Calculated properties

With r2SCAN+SOC, we obtain for MoNi6Al [P4/mmm] an electronic DOS in a window of about ±0.4 eV centered on the Fermi energy of 0.772 states/eV per atom.
Calculations on Ti6Ga2C [Fm-3m] with optPBE-vdW yield an electronic DOS in a window of about ±0.4 eV centered on the Fermi energy of 1.084 states/eV per atom and a largest on-site spin moment of 0.232 μB.
Calculations on a neutral S vacancy (V(S)) (site 5 of 5) in ordered NbWS2.5Se1.5 [Cm] (cell size N_atoms = 24) with HSE06 (remark: doubtful: the average over energy may be far from the value at the Fermi level itself, and can even change the other way) yield an electronic DOS in a window of about ±0.4 eV centered on the Fermi energy of 0.150 states/eV per atom.
Calculations on BaZn2AlGe [C2] with PBEsol yield an electronic DOS in a window of about ±0.4 eV centered on the Fermi energy of 0.317 states/eV per atom.
Calculations on Sb substituting for P (6-fold site) in HfCr6P4 [P-6m2] (1 in 12) with r2SCAN (remark: doubtful) yield an electronic DOS in a window of about ±0.4 eV centered on the Fermi energy of 0.586 states/eV per atom, a spin polarisation in the vicinity of the Fermi level of -6.41 %, a net spin magnetisation per cell of 10.09 μB and a largest on-site spin moment of 2.679 μB.
With rev-vdW-DF2, we obtain for a neutral V vacancy in VTa4NbC6 [P-3m1] (48-atom cell) an electronic DOS in a window of about ±0.4 eV centered on the Fermi energy of 0.347 states/eV per atom.
With PBEsol, we obtain for neutral interstitial O (O(i)) in Nb3Cu [P4/nmm] (cell size N_atoms = 32) an electronic DOS in a window of about ±0.4 eV centered on the Fermi energy of 0.754 states/eV per atom.
With PBEsol, we obtain for Ca2MgPt4Ge3 [C222] an electronic DOS in a window of about ±0.4 eV centered on the Fermi energy of 0.503 states/eV per atom.
Calculations on Pd3Bi2S2 [I213] with HSE06 yield an electronic DOS in a window of about ±0.4 eV centered on the Fermi energy of 0.199 states/eV per atom.
With PBEsol, we obtain for Ti5MnPt6 [Immm] an electronic DOS in a window of about ±0.4 eV centered on the Fermi energy of 0.892 states/eV per atom, a spin polarisation in the vicinity of the Fermi level of -3.44 %, a modulus of rigidity (Hill average) of 98.69 GPa, an E_Hill of 255.7 GPa, a largest on-site spin moment of 2.702 μB and a νH of 0.296.
Calculations on neutral Fe on the In site (Fe(In)) in Mn2FeInN [P4/mmm] (cell size N_atoms = 30) with HSE06 yield an electronic DOS in a window of about ±0.4 eV centered on the Fermi energy of 0.296 states/eV per atom, a spin polarisation in the vicinity of the Fermi level of -20.28 %, a net spin magnetisation per cell of 63.04 μB and a largest on-site spin moment of 3.665 μB.
With PBEsol, we obtain for a neutral Sc-on-Rh antisite in Sc2Rh4Cu2B [I4/mmm] (36-atom cell) an electronic DOS in a window of about ±0.4 eV centered on the Fermi energy of 0.280 states/eV per atom.
With GFN1-xTB (tight binding), we obtain for ordered SnSi2.5Ge2.5C [P1] an electronic DOS in a window of about ±0.4 eV centered on the Fermi energy of 0.136 states/eV per atom.
With LDA, we obtain for Ni3C [R-3c] an electronic DOS in a window of about ±0.4 eV centered on the Fermi energy of 0.619 states/eV per atom.
With r2SCAN, we obtain for neutral Mo on the Nb site (Mo(Nb)) (site 2 of 2) in Nb3MoN4 [P-6m2] (cell size N_atoms = 32) an electronic DOS in a window of about ±0.4 eV centered on the Fermi energy of 0.370 states/eV per atom.
Calculations on LaPtGe3 [Fmm2] with LDA yield an electronic DOS in a window of about ±0.4 eV centered on the Fermi energy of 0.293 states/eV per atom.
Calculations on As substituting for P (site 3 of 5) in Mo8P5 [Pm] (1 in 10) with r2SCAN yield an electronic DOS in a window of about ±0.4 eV centered on the Fermi energy of 0.552 states/eV per atom.
Calculations on Pd3Bi [Pmma] with HSE06 yield an electronic DOS in a window of about ±0.4 eV centered on the Fermi energy of 0.357 states/eV per atom.
Calculations on Fe substituting for Ni in Pt3Ni2CuAl6 [P2/m] (1 in 4) with SOGGA yield an electronic DOS in a window of about ±0.4 eV centered on the Fermi energy of 0.392 states/eV per atom, a spin polarisation in the vicinity of the Fermi level of -2.54 % and a largest on-site spin moment of 0.977 μB.
Calculations on an As-on-S substitution (As(S)) (site 3 of 7) in TaMo3S7Se [P3m1] (1 out of 28) with v2-sregTM yield an electronic DOS in a window of about ±0.4 eV centered on the Fermi energy of 0.193 states/eV per atom.
With r2SCAN, we obtain for La2Co2PbGe3Si2 [C2] an electronic DOS in a window of about ±0.4 eV centered on the Fermi energy of 0.373 states/eV per atom, a modulus of rigidity (Hill average) of 54.43 GPa, an E_Hill of 137.5 GPa, an enthalpy of mixing ΔH_mix from the I4mm end members LaCoGe2Si and LaCoPb2Si of 31.66 meV per atom, a νH of 0.263 and a longitudinal sound speed in the polycrystalline material of 4.728 km s⁻¹.
With rVV10, we obtain for neutral Ti on the Zr site (Ti(Zr)) in Zr2TiSn2Se10 [C2/m] (cell size N_atoms = 30) an electronic DOS in a window of about ±0.4 eV centered on the Fermi energy of 0.230 states/eV per atom.
With r2SCAN, we obtain for a Pd-on-Ru substitution (Pd(Ru)) (site 3 of 7) in Ru7Ir5 [P3m1] (14.3% Pd-doped) an electronic DOS in a window of about ±0.4 eV centered on the Fermi energy of 0.928 states/eV per atom.
With PBEsol, we obtain for Pd6NiCu [C2/m] an electronic DOS in a window of about ±0.4 eV centered on the Fermi energy of 1.437 states/eV per atom, a spin polarisation in the vicinity of the Fermi level of -27.63 % and a largest on-site spin moment of 0.886 μB.